| Formula | Space group | System | expt. | Functional | Remark | Result |
|---|---|---|---|---|---|---|
| FeMgF4 | #65 | -0.75% [001] uniaxial strain | - | rSCAN | - | total magnetic moment per atom 0.67 μ_B/atom |
| Sn2Ag3Ni3 | #6 | - | - | DFT-PBEsol | doubtful | density of electronic states g(E) within roughly 0.2 eV on either side of the Fermi level 0.732 states/eV per atom |
| Zr4Hf3Ge | #25 | - | - | DFT (LDA) | doubtful: it includes the strain energy of another functional's geometry | formation energy -0.09 eV per atom |
| SnSiO4 | P2 | +2.4% biaxial strain in the (100) plane | - | rigid-ion Morse (force field) | - | strain energy 3.160 meV per atom; average in-plane normal stress (+ tensile, − compressive) 1.484 GPa |
| MoWO6 | #6 | ε_biax = -2% in the (001) plane | - | rev-vdW-DF2 | - | mean atomic volume 12.6 Å³/atom |
| Nb6As5P | #5 | ε_biax = +2% in the (001) plane | - | PET-OMAD-S (machine-learned potential) | - | mean atomic volume 17.5 Å³/atom |
| NbTiSr2O6 | #123 | - | - | DFT-r2SCAN | - | mean atomic volume 12.6 Å³/atom |
| Zn3Cd2Mg3O8 | #156 | uniaxially strained by +3% along [1-100], zero transverse strain | - | DFT-PBE | - | calculated E_g 0.66 eV |
| Ta2NaKO6 | #123 | ε_biax = +1.2% in the (110) plane | - | PBE0@PBE | - | calculated E_g 4.55 eV |
| NbAgS3 | #146 | ordered, space group R3, 75% unlike pairs | - | DFT-r2SCAN | - | energy relative to the ordered R3c structure -21.79 meV per atom |
| Ti3C2Ge | #194 | -3% [1-100] uniaxial strain | - | DFT-PBEsol | - | average lateral strain 0.680 % |
| Cd3Mg3SeTe5 | #156 | ε_biax = +2.4% in the (10-10) plane | - | DFT-r2SCAN | - | mean atomic volume 34.1 Å³/atom |
| wurtzite SiGe | P63mc | +1.2% uniaxial strain along [11-20] | - | Tersoff (force field) | - | strain energy 1.392 meV per atom; uniaxial stress (tension positive) 1.749 GPa |
| Al3PtRu4Ti2 | #160 | uniaxially strained by +3% along [0001], zero transverse strain | - | DFT-PBEsol | - | density of electronic states g(E) within roughly 0.2 eV on either side of the Fermi level 0.362 states/eV per atom |
| Al5YN6 | #155 | - | - | DFT-PBE | - | calculated E_g 2.15 eV |
| C14 Laves phase TiFe2 | P63/mmc | -2.4% biaxial strain in the (0001) plane | unstrained TiFe2 (C14 (MgZn2 type), P63/mmc): a = 4.797 Å (298 K) | DFT (LDA) | - | unit cell dimension a 4.477 Å; lattice parameter c 7.708 Å; density 7.922 g cm⁻³; avg. NN distance r_NN 2.360 Å; distance from titanium to the closest atom in its first coordination shell 2.637 Å; longest Ti bond length in the first coordination shell 2.814 Å |
| MoSeS | #187 | - | - | GFN1-xTB (tight binding) | doubtful: it relaxed to a cell whose proportions differ from the given one's by over 8% | mean atomic volume 19.1 Å³/atom |
| La2SbO2 | I4/mmm | - | - | DFT (LDA) | doubtful | density of electronic states g(E) within roughly 0.2 eV on either side of the Fermi level 0.168 states/eV per atom |
| La2ScAlO6 | P4/mmm | - | - | DFT-PBE | - | unit cell dimension a 3.974 Å; lattice parameter c 7.807 Å; density 6.004 g cm⁻³; avg. NN distance r_NN 2.089 Å |
| hexagonal BN | - | - | band gap 5.96 eV (hexagonal, indirect) | PBE0 | - | calculated E_g 5.53 eV |
| TaBiSn2O6 | #25 | - | - | DFT-PBEsol | - | mean atomic volume 16.4 Å³/atom |
| Co2AsSb | #8 | - | - | LAK | - | density of electronic states g(E) within roughly 0.4 eV on either side of the Fermi level 0.575 states/eV per atom |
| SnZnO2 | #99 | under 4 GPa | - | PBE+D3(BJ) | - | dilatation ΔV/V -11.51 % |
| ZrHfO4 | #11 | ε_biax = -1.6% in the (001) plane | - | PET-OMat-S+D3(BJ) (machine-learned potential) | - | strain energy 5.389 meV per atom; average in-plane normal stress (+ tensile, − compressive) -4.975 GPa |